Computed values

Zn2Mn3O8 (space group C2/m, monoclinic) by PBE → largest local spin magnetic moment μ_spin 2.747 μB
LaFeGa2O6 (space group I-42m, tetragonal) by MACE-MPA-0 (machine-learned potential) (remark: without LO-TO splitting) → highest-frequency Γ mode without LO–TO splitting 721 1/cm
ScInAl2O6 (space group R3, rhombohedral) by PBE → formation energy per atom -2.73 eV/atom
ZnSiBi2 (space group R3m, rhombohedral) by SCAN → density of states within about 0.2 eV of the Fermi energy 0.253 states/eV per atom, mean carrier speed at the Fermi energy 5.052 10⁵ m/s
monoclinic double perovskite strontium cobalt tungstate by PBE+U → formation energy per atom -2.63 eV/atom
SrHg2 (space group P6/mmm, hexagonal) by LDA (remark: doubtful: the pseudopotential, basis or grid may have caused an error) → C44 24.99 GPa
wurtzite boron monophosphide by GFN1-xTB (tight binding) → lowest zone-center optical phonon frequency (negative if imaginary) 191.6 1/cm
tetragonal rutile vanadium(IV) oxide by LDA (remark: without LO-TO splitting) → highest-frequency Γ mode without LO–TO splitting 722 1/cm; vs measured: VO2 (low-temperature phase, P21/c): highest zone-centre phonon 710 cm⁻¹ (infrared-active, E perpendicular to a_m, infrared spectroscopy)
diruthenium phosphide (space group P-62m, hexagonal) by PBEsol → unit-cell parameter a 5.977 Å, unit-cell parameter c 3.773 Å, volumetric mass density 9.949 g/cm3, nearest-neighbor distance averaged over all atoms 2.270 Å; vs measured: Ru2P (Pnma): density 9.855 g/cm³ (x-ray)
MgSiO3 (space group C2/m), +3% biaxial strain in the (100) plane by MACE-MPA-0 (machine-learned potential) → lowest zone-center optical phonon frequency (negative if imaginary) 154.9 1/cm
Sr2TiZrO6 (space group P4/mmm), at 6 GPa by rigid-ion Morse (force field) → V/N 12.9 A^3/atom
W2Ta3 (space group Fmmm, orthorhombic), -3% [100] uniaxial strain by rev-vdW-DF2 → density of states within about 0.2 eV of the Fermi energy 0.832 states/eV per atom